[r2SCAN ΔSCF] monoclinic hafnium dioxide, F-Y pair (F_{i}–Y_{Hf}), charge -2, atom: F with 2 Hf at 2.18 to 2.26 Å, 7 O at 2.32 to 2.78 Å and 1 Y at 2.43 Å, part of the defect (remark: such values missed their lab check, which had only other elements): core-level F 1s binding-energy shift (relative to F on O's site at charge +1) = -2.26 eV, initial-state part of the F 1s shift (relative to F on O's site at charge +1) = -2.14 eV, final-state (screening) part of the F 1s shift (relative to F on O's site at charge +1) = -0.12 eV